Computed values

With r2SCAN+rVV10, we obtain for a single Ta adatom on monolayer WS2 a distance to the nearest S atom (at the easiest hop's saddle) of 2.50 Å, a height above the clean surface's outermost atom (at the easiest hop's saddle) of 1.80 Å, a Bader charge (at the easiest hop's saddle) of 0.73 e and a magnitude of its Hirshfeld spin moment (at the easiest hop's saddle) of 3.40 μB.